DFT results

aluminum substituting for zirconium near the interface of amorphous ZrO2 on amorphous Al2O3 (interface 1, depth 2.7 Å into a-ZrO2, 8 oxygen neighbors) was studied in r2SCAN (remark: one site in one model; shallow levels aren't counted; includes a wider rearrangement of the stack), where its preferred charge state for a Fermi level at the valence band top of amorphous ZrO2 equals 1 e and its q at EF = E_CBM of amorphous ZrO2 equals -1 e.